Compound & Space group & Case & Functional & Remark & Highest phonon wavenumber at q = 0 (without LO–TO splitting) [cm^-1] \\
\hline
InSb3SeTe5 & R3m & - & rVV10 & without LO-TO splitting & 162 \\
As4Se3Te3 & Cm & - & rVV10 & without LO-TO splitting & 211 \\
LiAuGe2 & P-6m2 & - & PET-MAD-S 1.6 (machine-learned potential) & without LO-TO splitting & 415 \\
Al5PBi2Sb2 & R3m & +1.6% biaxial strain in the (0001) plane & DFT-r2SCAN & without LO-TO splitting & 416 \\